| Compound | Symmetry | System | Method | Remark | Surface energy per unit area [J m-2] |
|---|---|---|---|---|---|
| CoNbP (010) | Pnma | 3.6 Å slab | mBEEF | doubtful: it includes the strain energy of another functional's geometry | 2.4 |